Computed values

1. O vacancy near the nitrided SiO₂/4H-SiC interface (polar faces), 3.0 Å into the amorphous SiO2 from interface 1, the Si face, (0001), of 4H-SiC against nitrided SiO2, at a site bonded to 2 Si: HSE06 (remark: one site in one model; a metastable level; a lower state of another sort isn't counted; this method missed its lab check) vertical +2-to-+1 level measured from the valence band maximum of 4H-SiC 2.97 eV, E_relax after vertical transition (+2 → +1) 1.75 eV, vertical +1-to-+2 level measured from the valence band maximum of 4H-SiC -0.03 eV, E_relax after vertical transition (+1 → +2) 1.25 eV, total mass-weighted displacement, +2/+1 2.9 amu^½ Å